Simulation summary

We ran GGA-PBE on a 2D slab of WRe2S3Se3 (in-plane strain: +2%, biaxial) (remark: doubtful) and found that its electron affinity (EA) is 4.2 eV. We ran rSCAN on a 2D slab of VReS4 (vanadium rhenium sulfide) and found that its electron affinity (EA) is 4.7 eV. We ran GGA-PBE on a sheet of SnSe2 (-1.5% biaxial strain in its plane) and found that its electron affinity (EA) is 5.2 eV. We ran GGA-PBE on a 2D slab of InS (indium sulfide) (+1.5% in-plane uniaxial strain perpendicular to the shortest lattice vector) and found that its electron affinity (EA) is 4.7 eV. We ran GGA-PBE on a 2D slab of GaS (gallium sulfide) (keeping the GaSe lattice) and found that its electron affinity (EA) is 4.8 eV. We ran HSE03 on a 2D slab of Hf2SSe3 and found that its electron affinity (EA) is 5.0 eV. When a sheet of In2ClBr (+3% biaxial strain in its plane) is calculated with GGA-PBE (remark: doubtful), the electron affinity (EA) is 2.7 eV. We ran revTPSS on a 2D slab of InGaS2 (indium gallium sulfide) (remark: doubtful) and found that its electron affinity (EA) is 4.3 eV.